DFT results

Q: What does PBEsol give for Zr$_2$Sc$_6$O (space group C2/m) (remark: without LO-TO splitting)?
A: The top optical phonon is 456 cm-1.

Q: What does MEAM (force field) give for Fe3Co2Ni (space group P3m1) (remark: not the ground state; without LO-TO splitting)?
A: The top optical phonon is 297 cm-1.

Q: What does PBEsol give for CoBaGe (space group P4/nmm) (remark: without LO-TO splitting)?
A: The top optical phonon is 290 cm-1.

Q: What does SevenNet-l3i5 (machine-learned potential) give for Sn$_2$In$_3$PdCa$_3$ (space group P$\bar{6}$2m) (remark: without LO-TO splitting)?
A: The top optical phonon is 147 cm-1.

Task: estimate the SevenNet-l3i5 (machine-learned potential) result for Rb$_2$TeO$_2$F$_4$ (space group I4/m) (remark: without LO-TO splitting).
Answer: top optical phonon 789 cm-1

Task: estimate the PBEsol result for BaCaFeN2 (space group C2/m) (remark: not the ground state; without LO-TO splitting).
Answer: top optical phonon 678 cm-1

Task: estimate the PBEsol result for ordered Mg$_{0.8}$Zn$_{0.2}$Cu (space group P4/mmm) (remark: without LO-TO splitting).
Answer: top optical phonon 287 cm-1

Task: estimate the PBEsol result for RuLiO$_3$ (space group P2$_1$/m) (remark: without LO-TO splitting).
Answer: top optical phonon 798 cm-1

Task: estimate the EAM (force field) result for Al$_2$AuTi$_3$ (space group P4/mmm) (remark: without LO-TO splitting).
Answer: top optical phonon 269 cm-1

Q: What does PBEsol give for Cu$_5$Au$_6$Ni (space group Immm) (remark: without LO-TO splitting)?
A: The top optical phonon is 212 cm-1.

Task: estimate the PET-OMAD-S (machine-learned potential) result for Ga$_5$MoSc$_2$ (space group I4mm) (remark: without LO-TO splitting).
Answer: top optical phonon 294 cm-1

Q: What does PBEsol give for Pd$_5$NbMg$_4$ (space group P4/mmm) (remark: without LO-TO splitting)?
A: The top optical phonon is 302 cm-1.

Q: What does PET-OMat-S (machine-learned potential) give for CuCo$_6$Ti$_5$ (space group Immm) (remark: without LO-TO splitting)?
A: The top optical phonon is 296 cm-1.

Task: estimate the rVV10 result for GeBiTe3 (space group P21/m) (remark: without LO-TO splitting).
Answer: top optical phonon 158 cm-1

Task: estimate the PET-OMat-S (machine-learned potential) result for Hg$_2$Cd$_2$MgS$_5$ (space group I$\bar{4}$m2) (remark: without LO-TO splitting).
Answer: top optical phonon 332 cm-1

Task: estimate the PET-MAD-S 1.6 (machine-learned potential) result for Th2Pd2In (space group P4/mbm) (remark: without LO-TO splitting).
Answer: top optical phonon 154 cm-1